{"formula": "amorphous phase of As₂Se₃", "case": "one Ar atom, in the limiting constriction of one cell, whose centre lies 2.15 Å from the nearest atom of the undistorted network, shortest contact 3.10 Å for Ar···Se", "xc": "r²SCAN+rVV10", "remark": "a learned potential made the glass; one of the path's saddles is unconfirmed, so the barrier may be too low; a lower path may be missing; the top is approximate, as no saddle converged", "length of the jump through the saddle point [Å]": 5.0, "max net atomic shift over the hop (glass atoms only) [Å]": 1.4, "energy barrier for that single jump from its higher-energy side at coarser settings [eV]": 0.15, "single-hop migration barrier from the deeper site (coarser settings) [eV]": 0.86}
{"formula": "zincblende gallium arsenide", "sg": "F-43m", "case": "point defect Fe_Ga, minimum-energy configuration at every charge state", "xc": "r2SCAN", "principal value of the isotropic elastic dipole tensor, P, for q = 0 (positive = expansive) [eV]": -0.4}
{"formula": "Si(001)/SiO₂/Hf₀.₅Zr₀.₅O₂ stack", "case": "Hf atom (bonded to 6 O at 1.97 to 2.41 Å; 4.3 Å from the defect's centre; 0.7 Å into the amorphous SiO2 from the SiO2/Hf0.5Zr0.5O2 interface nearest the channel's lower face) at interstitial H (charge +1; 2.8 Å into the amorphous SiO2 from the SiO2/Hf0.5Zr0.5O2 interface nearest the channel's lower face) in a stack", "xc": "r²SCAN ΔSCF on HSE06 geometries", "remark": "atoms' shifts narrowly missed their lab check; one small model of the interface; without the defect, a final state kept from drawing electrons into an empty level; a final state kept from drawing electrons into an empty level; the frozen core made Hf's shifts 21% too large in test molecules", "Hf 4f binding energy shift with respect to the same atom without the defect [eV]": 0.36}
{"formula": "monoclinic zirconia", "sg": "P2₁/c", "case": "N_O-Ga_Zr pair, charge -1, spin 1/2, on the O site with 3 Zr at a mean 2.09 Å, about C1 symmetry, nucleus: Zr with 6 O at 2.04 to 2.27 Å and 1 N at 2.20 Å, 2.2 Å from the atom with the most spin", "xc": "HSE06", "remark": "this charge is never the stable one; the isotropic part lacks core polarization", "⁹¹Zr anisotropic hyperfine coupling constant b (A∥ = a + 2b) [MHz]": -1.07}
{"formula": "reactant complex (RC) of the silylation NiCl₂(g) + SiH₂Cl₂(g) → Ni(SiHCl₂)Cl(g) + HCl(g)", "case": "on the triplet surface", "xc": "ωB97X-D3(BJ)", "r(Ni–Cl) of the scissile bond [Å]": 2.13, "nickel-chlorine bond order from Mayer analysis for the bond that the reaction breaks": 0.93, "r(H–Si) of the scissile bond [Å]": 1.47, "hydrogen-silicon bond order from Mayer analysis for the bond that the reaction breaks": 0.95, "nickel–silicon distance for the bond that the reaction forms [Å]": 3.52, "Mayer bond order (MBO) of the Ni–Si bond created during the reaction": 0.00}
{"formula": "the reaction Mo((CH3)3CN)2Cl2* → Mo((CH3)3CN)Cl2* + (CH3)3CN* on Mo(110) precovered with 11.4 Si per nm²", "case": "1.75 nm² cell", "xc": "rev-vdW-DF2", "remark": "this method missed its lab check on clean surfaces' barriers; the surface itself rearranges; an adsorbed state may be short-lived; the barrier may be too high, as the path starts above the reactants' lowest state", "forward barrier Ea,fwd, referenced to the adsorbed reactant [eV]": 0.88}
{"formula": "the reaction H2O2* → 2 OH* on Rh(111) precovered with 1.9 (Cp) per nm²", "case": "1.57 nm² cell", "xc": "r²SCAN+rVV10//rev-vdW-DF2", "remark": "the same calculation in rev-vdW-DF2 missed its lab check on clean surfaces' barriers; the slab's lower magnetic state isn't used; the clean surface's value is doubtful; the clean surface's cell may differ in width", "TS energy shift, covered minus clean surface, gas-referenced [eV]": -0.03}
{"formula": "c-silicon", "case": "S_Si-Bi_Si pair, charge 0, spin 1/2, about Cs symmetry, nucleus: Si with 4 Si at 2.34 to 2.36 Å, 5.82 Å from the atom with the most spin, mean of 2 alike", "xc": "HSE06", "remark": "probably depends on the cell's size; the isotropic part lacks core polarization", "Fermi-contact hyperfine coupling a for silicon-29 [MHz]": -18.9, "anisotropic part b of the silicon-29 hyperfine interaction (where A∥ = a + 2b) [MHz]": -0.41}
{"formula": "wurtzite GaN", "sg": "P63mc", "case": "Mn on Ga's site next to S on N's site, charge 0, spin 5/2, about Cs symmetry, nucleus: Ga with 4 N at 1.91 to 1.97 Å, 3.3 Å from the atom with the most spin", "xc": "r²SCAN on HSE06 geometries", "CQ(⁶⁹Ga) [MHz]": -12.4, "Voronoi atomic spin population ρ [electrons]": 0.009}
{"formula": "wurtzite aluminum nitride", "case": "Y_Al-B_Al pair, charge +1, spin 1/2, about Cs symmetry, nucleus: Al with 4 N at 1.85 to 1.91 Å, 1.91 Å from the atom with the most spin, mean of 2 alike", "xc": "r²SCAN on HSE06 geometries", "remark": "the sign means little, as η is near 1", "²⁷Al nuclear quadrupole coupling constant (NQCC) [MHz]": 4.69}
{"formula": "tetragonal strontium titanate", "case": "point defect Tc_Ti, charge 0, spin 3/2, about C1 symmetry, nucleus: O with 2 Ti at 1.90 to 2.01 Å and 2 Sr at 2.67 to 2.70 Å, 4.3 Å from the atom with the most spin, mean of 4 alike", "xc": "HSE06", "remark": "some of the distortion may be the host's own", "¹⁷O HFC principal value Aii (lowest in magnitude) [MHz]": 0.14, "¹⁷O A-tensor eigenvalue of intermediate magnitude [MHz]": 0.15, "¹⁷O A-tensor eigenvalue of largest magnitude [MHz]": -0.84, "core correction A1c to the ¹⁷O Fermi-contact hyperfine coupling [MHz]": 0.16}
{"formula": "single-layer α-In₂Se₃-structured Ga₂Se₂Te with atomic planes Se/Ga/Se/Ga/Te from the bottom up", "case": "polarization-flipped form with the fourfold metal on top, at the lattice of the polar form with the fourfold metal at the bottom", "xc": "LDA", "remark": "not checked against measurements", "V(top vacuum) − V(bottom vacuum) [V]": 1.392}
{"formula": "elementary step *Al(CH₃CH(CH₂)CH₃)Cl₂ → *Al(CH₃CH(CH₂)CH₃)Cl + *Cl on RuAl(110) (Al/Ru-terminated)", "xc": "rev-vdW-DF2", "remark": "this method missed its lab check", "forward barrier Ea,fwd, referenced to the adsorbed reactant [eV]": 0.21, "apparent activation energy relative to the gas-phase reactant [eV]": -2.35}
{"formula": "wurtzite ZnO, clean (10-10) surface", "case": "ordered monolayer of the amine C4H11N (R-NH2 → RNH2*, R = butyl), 4.47 molecules/nm², 3 per cell", "xc": "rev-vdW-DF2", "remark": "this kind of calculation missed its lab check; such changes were mostly too negative", "work function shift relative to the uncoated surface, from the vacuum potential step in the absence of band bending [eV]": -2.60}
{"formula": "TiN(111) where the next N layer is entirely NH", "case": "reaction N-H* + Zr(NMe2)4 → N-Zr(NMe2)3* + HNMe2 (first ligand exchange), 0.93 nm² surface cell", "xc": "r²SCAN+rVV10", "remark": "crowded by its periodic images", "TS distance between the H and N atoms that become bonded [Å]": 1.53, "TS distance between the Zr and N atoms that become bonded [Å]": 3.28, "transition-state interatomic distance of the N–H bond broken in the reaction [Å]": 1.13, "transition-state interatomic distance of the Zr–N bond broken in the reaction [Å]": 2.31, "lower bound on the size of the imaginary frequency along the reaction coordinate at the TS [cm⁻¹]": 116}
{"formula": "hexagonal lanthanum oxide", "sg": "P-3m1", "case": "point defect Ni_La, charge +1, spin 2, about Cs symmetry, nucleus: O with 1 Ni at 1.86 Å and 3 La at 2.52 to 2.67 Å, 1.86 Å from the atom with the most spin, mean of 2 alike", "xc": "HSE06", "remark": "a lower, rearranged state exists", "site-projected net spin of p character (PAW sphere) [electrons]": 0.233}